Compound; Case; Theory; Remark; Result
amorphous InGaZnO4 of low density (4.75 g/cm³); "O atom (neighbours Zn at 2.00 Å (which has 4 O), In at 2.03 Å (6 O), In at 2.09 Å (5 O); 3.78 Å from the defect) at an O vacancy (charge 0; the missing O was bonded to 3 In; nearest metals In at 1.9 Å, In at 2.1 Å, In at 2.4 Å, Ga at 3.3 Å and Ga at 3.6 Å), 1 eV broadening, energy scale calibrated to ZnO's measured peak"; r2SCAN with half a core hole; "such values missed their lab check; a learned potential made the glass"; "onset of the O K-edge absorption (where the cross-section reaches 0.25 Mb) 530.99 eV; centroid of the O K-edge absorption (over 528 to 548 eV) 538.53 eV; peak energy of the O K-edge absorption (1st of 3 peaks) 535.4 eV; peak energy of the O K-edge absorption (2nd of 3 peaks) 538.7 eV; peak energy of the O K-edge absorption (3rd of 3 peaks) 546.3 eV"
amorphous mixed oxide of indium, gallium and zinc in the atomic proportions 1:3:6; "O atom (of a hydroxyl; neighbours Ga at 1.85 Å (which has 5 O), Ga at 2.04 Å (5 O); H at 0.982 Å; 0.98 Å from the defect) at interstitial H (charge +1; as a hydroxyl; nearest metals Zn at 2.4 Å, Ga at 2.4 Å, Ga at 2.5 Å, Ga at 2.5 Å and Zn at 2.6 Å), 1 eV broadening, energy scale calibrated to ZnO's measured peak"; r2SCAN with a full core hole; "such values missed their lab check; a learned potential made the glass; includes a lasting rearrangement of the glass"; "onset of the O K-edge absorption (where the cross-section reaches 0.25 Mb) 534.04 eV; centroid of the O K-edge absorption (over 528 to 548 eV) 539.75 eV; peak energy of the O K-edge absorption (the only peak) 538.3 eV"
amorphous mixed oxide of indium, gallium and zinc in the atomic proportions 1:2:1; O atom (neighbours Ga at 1.80 Å (which has 4 O), In at 2.05 Å (6 O), In at 2.26 Å (5 O)), defect-free, quenched sample 4, 1 eV broadening, energy scale calibrated to ZnO's measured peak; LAK with a full core hole on r2SCAN geometries; "such values missed their lab check; a learned potential made the glass"; "onset of the O K-edge absorption (where the cross-section reaches 0.25 Mb) 531.80 eV; centroid of the O K-edge absorption (over 528 to 548 eV) 538.24 eV; peak energy of the O K-edge absorption (1st of 2 peaks) 535.1 eV; peak energy of the O K-edge absorption (2nd of 2 peaks) 537.7 eV"
amorphous mixed oxide of indium, gallium and zinc in the atomic proportions 3:1:2; O atom (neighbours In at 2.08 Å (which has 6 O), In at 2.08 Å (5 O), In at 2.21 Å (6 O)), defect-free, quenched sample 3, rearranged to a lower form, 1 eV broadening, energy scale calibrated to ZnO's measured peak; LAK with a full core hole on r2SCAN geometries; "such values missed their lab check; a learned potential made the glass"; "onset of the O K-edge absorption (where the cross-section reaches 0.25 Mb) 531.01 eV; centroid of the O K-edge absorption (over 528 to 548 eV) 538.26 eV; peak energy of the O K-edge absorption (1st of 4 peaks) 532.9 eV; peak energy of the O K-edge absorption (2nd of 4 peaks) 535.2 eV; peak energy of the O K-edge absorption (3rd of 4 peaks) 538.4 eV; peak energy of the O K-edge absorption (4th of 4 peaks) 542.5 eV"
amorphous mixed oxide of indium, gallium and zinc in the atomic proportions 5:1:3; "O atom (neighbours Ga at 1.86 Å (which has 4 O), In at 2.10 Å (5 O), In at 2.27 Å (6 O); 2.73 Å from the defect) at an O vacancy (charge +2; the missing O was bonded to 1 In, 1 Ga and 2 Zn; nearest metals Zn at 2.0 Å, Zn at 2.3 Å, In at 2.6 Å, Ga at 2.9 Å and Ga at 3.2 Å), 1 eV broadening, energy scale calibrated to ZnO's measured peak"; r2SCAN with half a core hole; "such values missed their lab check; a learned potential made the glass; includes a lasting rearrangement of the glass"; "onset of the O K-edge absorption (where the cross-section reaches 0.25 Mb) 531.41 eV; centroid of the O K-edge absorption (over 528 to 548 eV) 538.37 eV; peak energy of the O K-edge absorption (1st of 4 peaks) 533.6 eV; peak energy of the O K-edge absorption (2nd of 4 peaks) 537.0 eV; peak energy of the O K-edge absorption (3rd of 4 peaks) 539.1 eV; peak energy of the O K-edge absorption (4th of 4 peaks) 545.6 eV"
amorphous In-Zn oxide (In:Zn = 1:3); "O atom (of a hydroxyl; neighbours Zn at 2.04 Å (which has 5 O), Zn at 2.10 Å (4 O), In at 2.32 Å (6 O); H at 0.970 Å; 0.97 Å from the defect) at interstitial H (charge +1; as a hydroxyl; nearest metals Zn at 2.4 Å, Zn at 2.4 Å, Zn at 2.4 Å, In at 2.5 Å and In at 2.7 Å), 1 eV broadening, energy scale calibrated to ZnO's measured peak"; LAK with a full core hole on r2SCAN geometries; "such values missed their lab check; a learned potential made the glass"; "onset of the O K-edge absorption (where the cross-section reaches 0.25 Mb) 533.50 eV; centroid of the O K-edge absorption (over 528 to 548 eV) 539.22 eV; peak energy of the O K-edge absorption (the only peak) 536.0 eV"
amorphous mixed oxide of indium, gallium and zinc in the atomic proportions 5:1:6; O atom (neighbours Zn at 1.99 Å (which has 4 O), In at 2.12 Å (5 O), In at 2.16 Å (5 O)), defect-free, quenched sample 2, 1 eV broadening, energy scale calibrated to ZnO's measured peak; r2SCAN with half a core hole; "such values missed their lab check; a learned potential made the glass"; "onset of the O K-edge absorption (where the cross-section reaches 0.25 Mb) 530.87 eV; centroid of the O K-edge absorption (over 528 to 548 eV) 538.27 eV; peak energy of the O K-edge absorption (1st of 4 peaks) 532.7 eV; peak energy of the O K-edge absorption (2nd of 4 peaks) 534.8 eV; peak energy of the O K-edge absorption (3rd of 4 peaks) 538.9 eV; peak energy of the O K-edge absorption (4th of 4 peaks) 542.5 eV"
amorphous mixed oxide of indium, gallium and zinc in the atomic proportions 1:1:2; "O atom (neighbours Ga at 1.80 Å (which has 4 O), Ga at 2.06 Å (6 O), In at 2.11 Å (5 O); 3.51 Å from the defect) at an O vacancy (charge 0; the missing O was bonded to 1 In, 1 Ga and 2 Zn; nearest metals Zn at 1.6 Å, Zn at 1.7 Å, In at 2.1 Å, Ga at 2.9 Å and Ga at 3.7 Å), 1 eV broadening, energy scale calibrated to ZnO's measured peak"; r2SCAN with half a core hole; "such values missed their lab check; a learned potential made the glass; includes a lasting rearrangement of the glass"; "onset of the O K-edge absorption (where the cross-section reaches 0.25 Mb) 531.82 eV; centroid of the O K-edge absorption (over 528 to 548 eV) 538.99 eV; peak energy of the O K-edge absorption (1st of 3 peaks) 535.7 eV; peak energy of the O K-edge absorption (2nd of 3 peaks) 539.9 eV; peak energy of the O K-edge absorption (3rd of 3 peaks) 546.4 eV"
amorphous ternary oxide containing indium and zinc in a mole ratio of 1 to 1; "O atom (neighbours In at 1.97 Å (which has 5 O), In at 2.08 Å (6 O), In at 2.12 Å (6 O); 3.8 Å from the defect) at an O vacancy (charge +2; the missing O was bonded to 3 In and 1 Zn; nearest metals In at 2.1 Å, Zn at 2.5 Å, In at 2.6 Å, In at 2.6 Å and In at 3.5 Å), 1 eV broadening, energy scale calibrated to ZnO's measured peak"; r2SCAN with half a core hole; "such values missed their lab check; a learned potential made the glass; includes a lasting rearrangement of the glass"; "onset of the O K-edge absorption (where the cross-section reaches 0.25 Mb) 531.01 eV; centroid of the O K-edge absorption (over 528 to 548 eV) 538.64 eV; peak energy of the O K-edge absorption (1st of 4 peaks) 533.5 eV; peak energy of the O K-edge absorption (2nd of 4 peaks) 538.2 eV; peak energy of the O K-edge absorption (3rd of 4 peaks) 540.3 eV; peak energy of the O K-edge absorption (4th of 4 peaks) 543.8 eV"
amorphous mixed oxide of indium, gallium and zinc in the atomic proportions 1:3:2; "O atom (neighbours Ga at 1.87 Å (which has 5 O), Ga at 1.90 Å (4 O), Zn at 1.98 Å (4 O); 3.96 Å from the defect) at an O vacancy (charge +2; the missing O was bonded to 1 In, 1 Ga and 1 Zn; nearest metals In at 2.2 Å, Ga at 2.5 Å, Zn at 2.7 Å, Zn at 3.0 Å and Ga at 3.8 Å), 1 eV broadening, energy scale calibrated to ZnO's measured peak"; LAK with a full core hole on r2SCAN geometries; "such values missed their lab check; a learned potential made the glass; includes a lasting rearrangement of the glass"; "onset of the O K-edge absorption (where the cross-section reaches 0.25 Mb) 532.28 eV; centroid of the O K-edge absorption (over 528 to 548 eV) 538.80 eV; peak energy of the O K-edge absorption (1st of 2 peaks) 534.4 eV; peak energy of the O K-edge absorption (2nd of 2 peaks) 541.7 eV"
amorphous ternary oxide containing indium and gallium in a mole ratio of 3 to 1; O atom (neighbours Ga at 1.86 Å (which has 4 O), Ga at 1.92 Å (5 O), In at 2.14 Å (6 O)), defect-free, quenched sample 2, 1 eV broadening, energy scale calibrated to ZnO's measured peak; r2SCAN with a full core hole; "such values missed their lab check; a learned potential made the glass"; "onset of the O K-edge absorption (where the cross-section reaches 0.25 Mb) 531.79 eV; centroid of the O K-edge absorption (over 528 to 548 eV) 539.21 eV; peak energy of the O K-edge absorption (1st of 4 peaks) 533.4 eV; peak energy of the O K-edge absorption (2nd of 4 peaks) 539.3 eV; peak energy of the O K-edge absorption (3rd of 4 peaks) 541.5 eV; peak energy of the O K-edge absorption (4th of 4 peaks) 544.3 eV"
In₂O₃ with an amorphous structure; "O atom (neighbours In at 2.07 Å (which has 5 O), In at 2.08 Å (6 O), In at 2.10 Å (5 O); 2.94 Å from the defect) at an O vacancy (charge +2; the missing O was bonded to 3 In; nearest metals In at 2.4 Å, In at 2.6 Å, In at 2.8 Å, In at 3.8 Å and In at 3.9 Å), 1 eV broadening, energy scale calibrated to ZnO's measured peak"; r2SCAN with a full core hole; "such values missed their lab check; a learned potential made the glass"; "onset of the O K-edge absorption (where the cross-section reaches 0.25 Mb) 530.95 eV; centroid of the O K-edge absorption (over 528 to 548 eV) 538.24 eV; peak energy of the O K-edge absorption (1st of 3 peaks) 532.6 eV; peak energy of the O K-edge absorption (2nd of 3 peaks) 535.7 eV; peak energy of the O K-edge absorption (3rd of 3 peaks) 539.6 eV"
amorphous In-Ga oxide (In:Ga = 1:1); O atom (neighbours Ga at 1.81 Å (which has 4 O), In at 2.11 Å (6 O), In at 2.16 Å (6 O)), defect-free, quenched sample 2, rearranged to a lower form, 1 eV broadening, energy scale calibrated to ZnO's measured peak; r2SCAN with half a core hole; "such values missed their lab check; a learned potential made the glass"; "onset of the O K-edge absorption (where the cross-section reaches 0.25 Mb) 531.82 eV; centroid of the O K-edge absorption (over 528 to 548 eV) 538.70 eV; peak energy of the O K-edge absorption (1st of 3 peaks) 534.0 eV; peak energy of the O K-edge absorption (2nd of 3 peaks) 539.1 eV; peak energy of the O K-edge absorption (3rd of 3 peaks) 541.6 eV"
amorphous mixed oxide of indium, gallium and zinc in the atomic proportions 2:1:2; "O atom (neighbours Ga at 1.88 Å (which has 4 O), Zn at 2.07 Å (4 O), In at 2.25 Å (6 O), In at 2.37 Å (5 O); 2.31 Å from the defect) at an O vacancy (charge +2; the missing O was bonded to 2 In and 1 Zn; nearest metals In at 2.1 Å, In at 2.4 Å, Zn at 2.7 Å, Ga at 3.1 Å and Zn at 3.4 Å), 1 eV broadening, energy scale calibrated to ZnO's measured peak"; LAK with a full core hole on r2SCAN geometries; "such values missed their lab check; a learned potential made the glass"; "onset of the O K-edge absorption (where the cross-section reaches 0.25 Mb) 531.41 eV; centroid of the O K-edge absorption (over 528 to 548 eV) 538.09 eV; peak energy of the O K-edge absorption (1st of 4 peaks) 534.3 eV; peak energy of the O K-edge absorption (2nd of 4 peaks) 537.5 eV; peak energy of the O K-edge absorption (3rd of 4 peaks) 542.6 eV; peak energy of the O K-edge absorption (4th of 4 peaks) 546.0 eV"
Ga₂O₃ with an amorphous structure; "O atom (neighbours Ga at 1.87 Å (which has 3 O), Ga at 1.87 Å (4 O), Ga at 1.94 Å (5 O); 2.42 Å from the defect) at an O vacancy (charge 0; the missing O was bonded to 3 Ga; nearest metals Ga at 1.3 Å, Ga at 1.7 Å, Ga at 3.0 Å, Ga at 3.2 Å and Ga at 3.3 Å), 1 eV broadening, energy scale calibrated to ZnO's measured peak"; LAK with a full core hole on r2SCAN geometries; "such values missed their lab check; a learned potential made the glass; includes a lasting rearrangement of the glass"; "onset of the O K-edge absorption (where the cross-section reaches 0.25 Mb) 532.76 eV; centroid of the O K-edge absorption (over 528 to 548 eV) 538.84 eV; peak energy of the O K-edge absorption (1st of 4 peaks) 535.1 eV; peak energy of the O K-edge absorption (2nd of 4 peaks) 537.0 eV; peak energy of the O K-edge absorption (3rd of 4 peaks) 539.4 eV; peak energy of the O K-edge absorption (4th of 4 peaks) 544.1 eV"
amorphous mixed oxide of indium, gallium and zinc in the atomic proportions 2:1:1; O atom (neighbours Ga at 1.82 Å (which has 4 O), In at 2.11 Å (5 O), In at 2.23 Å (6 O)), defect-free, quenched sample 1, 1 eV broadening, energy scale calibrated to ZnO's measured peak; r2SCAN with a full core hole; "such values missed their lab check; a learned potential made the glass"; "onset of the O K-edge absorption (where the cross-section reaches 0.25 Mb) 531.82 eV; centroid of the O K-edge absorption (over 528 to 548 eV) 538.34 eV; peak energy of the O K-edge absorption (1st of 2 peaks) 534.0 eV; peak energy of the O K-edge absorption (2nd of 2 peaks) 536.9 eV"
amorphous mixed oxide of indium, gallium and zinc in the atomic proportions 10:1:1; O atom (neighbours Ga at 1.93 Å (which has 5 O), In at 2.09 Å (5 O), In at 2.13 Å (4 O), In at 2.50 Å (7 O)), defect-free, quenched sample 3, 1 eV broadening, energy scale calibrated to ZnO's measured peak; LAK with a full core hole on r2SCAN geometries; "such values missed their lab check; a learned potential made the glass"; "onset of the O K-edge absorption (where the cross-section reaches 0.25 Mb) 531.93 eV; centroid of the O K-edge absorption (over 528 to 548 eV) 538.53 eV; peak energy of the O K-edge absorption (1st of 2 peaks) 535.6 eV; peak energy of the O K-edge absorption (2nd of 2 peaks) 539.5 eV"
amorphous In-Ga-Zn oxide (In:Ga:Zn = 1:1:4); "O atom (neighbours Zn at 1.94 Å (which has 4 O), Zn at 1.95 Å (4 O), Zn at 2.01 Å (4 O), Zn at 2.02 Å (3 O); 2.6 Å from the defect) at an O vacancy (charge 0; the missing O was bonded to 1 In and 3 Zn; nearest metals Zn at 1.5 Å, Zn at 1.7 Å, In at 1.9 Å, Zn at 2.5 Å and Zn at 3.6 Å), 1 eV broadening, energy scale calibrated to ZnO's measured peak"; r2SCAN with a full core hole; "such values missed their lab check; a learned potential made the glass"; "onset of the O K-edge absorption (where the cross-section reaches 0.25 Mb) 532.40 eV; centroid of the O K-edge absorption (over 528 to 548 eV) 538.52 eV; peak energy of the O K-edge absorption (the only peak) 536.1 eV"
amorphous mixed oxide of indium, gallium and zinc in the atomic proportions 3:1:1; O atom (neighbours Zn at 1.91 Å (which has 4 O), In at 2.02 Å (6 O), In at 2.03 Å (6 O)), defect-free, quenched sample 1, 1 eV broadening, energy scale calibrated to ZnO's measured peak; r2SCAN with a full core hole; "such values missed their lab check; a learned potential made the glass"; "onset of the O K-edge absorption (where the cross-section reaches 0.25 Mb) 531.53 eV; centroid of the O K-edge absorption (over 528 to 548 eV) 538.73 eV; peak energy of the O K-edge absorption (1st of 4 peaks) 533.9 eV; peak energy of the O K-edge absorption (2nd of 4 peaks) 536.0 eV; peak energy of the O K-edge absorption (3rd of 4 peaks) 539.9 eV; peak energy of the O K-edge absorption (4th of 4 peaks) 544.2 eV"